Calculated properties

compound & case & theory & remark & effective correlation energy U_eff at charge state -1 [eV] & effective correlation energy U_eff at charge state -2 [eV] \\
\hline
Al vacancy near the pseudomorphic Al$_{0.5}$Ga$_{0.5}$N/GaN(0001) interface & 3.5 Å into the Al$_{0.5}$Ga$_{0.5}$N from interface 2, the N-face (000$\bar{1}$) of GaN against Al$_{0.5}$Ga$_{0.5}$N, site bonded to 4 N & HSE & one site in one model; this method missed its lab check & 0.45 & 0.36 \\